Computed values

Task: estimate the B3LYP-D4/C-PCM result for the intermediate in the aqueous oxidation of the Ge-Si bond of Ge(GeH3)(SiH3)(OH)-SiH3 (a cluster model of SiGe) by peracetic acid (3 further explicit waters, etchant at 1 mol/L, multistep oxidation; at this point: with the bond whole).
Answer: interatomic distance r(Ge-Si) for the bond to the departing group 2.418 Å

Q: What does B3LYP-D4/C-PCM give for the first transition state in the aqueous cleavage of the Ge-Si bond of Ge(OH)2-Si on an edge of a ten-atom cage cut from silicon and capped with H, as on a (100) face, with Si elsewhere (a cluster model of SiGe) by OH⁻ (3 further explicit waters, etchant at 1 mol/L, associative path; at this point: Ge-O forms)?
A: The interatomic distance r(Ge-Si) for the bond to the departing group is 2.400 Å, the magnitude of the unstable-mode frequency is 87 cm-1, the length of the partially formed Ge-O bond is 2.934 Å and the angle between the incoming and leaving groups at the reaction center is 86 deg.

Task: estimate the B3LYP-D4/C-PCM result for the transition state in the aqueous cleavage of the Ge-Si bond of GeH2(SiH3)-SiH3 (a cluster model of SiGe) by HF (6 further explicit waters, etchant at 1 mol/L, direct path with no adduct; at this point: Ge-F forms, Ge-Si breaks and H transfer).
Answer: interatomic distance r(Ge-Si) for the bond to the departing group 3.243 Å, magnitude of the unstable-mode frequency 934 cm-1, length of the partially formed Ge-F bond 1.879 Å and angle between the incoming and leaving groups at the reaction center 163 deg

Task: estimate the B3LYP-D4/C-PCM result for the transition state in the aqueous cleavage of the Ge-Si bond of GeH3-SiH3 (a cluster model of SiGe) by HF2⁻ with NH4⁺ (3 further explicit waters, etchant at 1 mol/L, its parts already together, direct path with no adduct; at this point: Ge-F forms, Ge-Si breaks and H transfer).
Answer: interatomic distance r(Ge-Si) for the bond to the departing group 3.172 Å, magnitude of the unstable-mode frequency 279 cm-1, length of the partially formed Ge-F bond 1.892 Å and angle between the incoming and leaving groups at the reaction center 171 deg

Task: estimate the B3LYP-D4/C-PCM result for the second transition state in the aqueous oxidation of the Ge-Si bond of Ge(OH)-Si at a corner of a ten-atom cage cut from silicon and capped with H, as on a (111) face, with Si elsewhere (a cluster model of SiGe) by H2O2 (3 further explicit waters, etchant at 1 mol/L, multistep oxidation; at this point: Ge-Si breaks).
Answer: interatomic distance r(Ge-Si) for the bond to the departing group 2.900 Å and magnitude of the unstable-mode frequency 58 cm-1

Q: What does B3LYP-D4/C-PCM give for the fourth intermediate in the aqueous oxidation of the Ge-Si bond of Ge(OH)3-SiH3 (a cluster model of SiGe) by H2O2 with F⁻ (3 further explicit waters, etchant at 1 mol/L, its parts already together, multistep oxidation; at this point: with the bond broken and nothing in its place)?
A: The interatomic distance r(Ge-Si) for the bond to the departing group is 5.672 Å.